Simulation summary

r2SCAN+U shifted to the HSE06 gap predicts that Mg1 Ni1 O8 P2 Sr1 [P-1, #2] has an index of refraction at 589 nm along a principal axis tilted 24° from b of 1.67, an index of refraction at 589 nm for light polarized 12° from the c-axis of 1.69 and a refractive index for 589 nm light polarised at an angle of 32° to the a-axis of 1.69.

r2SCAN shifted to the HSE06 gap predicts that K1 O8 Sb1 V2 [Pnma, #62] has a RI at 589 nm (along a) of 1.99, an index of refraction along b at a wavelength of 589 nm of 1.91 and a refractive index for 589 nm light polarised parallel to the c-axis of 1.97.

r2SCAN+U+rVV10 shifted to the HSE06 gap gives Cl5 Fe1 Rb3 [I422, #97] a refractive index for 589 nm light polarised normal to the c axis of 1.66 and a refractive index for 589 nm light polarised parallel to the c-axis of 1.67.

r2SCAN+rVV10 shifted to the HSE06 gap predicts that C<sub>8</sub>H<sub>32</sub>N<sub>4</sub>O<sub>16</sub>P<sub>4</sub> [P-1, #2] has an index of refraction at 589 nm for light polarized 29° from the c-axis of 1.54, an index of refraction at 589 nm along a principal axis tilted 15° from b of 1.55 and a refractive index for 589 nm light polarised at an angle of 40° to the a-axis of 1.56.